Computed values

compound	case	functional	remark	¹⁷O quadrupole coupling C_Q (eQV_zz/h) [MHz]	EFG asymmetry parameter η
amorphous InGaZnO4	O atom (bonded to 1 In, 2 Ga and 1 Zn; 2.64 Å from the defect) at an O vacancy holding two H (charge 0; as two H on metals; the missing O was bonded to 1 In, 1 Ga and 1 Zn; nearest metals Ga at 1.9 Å, Zn at 2.3 Å, In at 2.5 Å, Ga at 2.8 Å and Ga at 3.1 Å)	r2SCAN meta-GGA	such values missed their lab check; a learned potential made the glass; includes a lasting rearrangement of the glass	2.80	0.78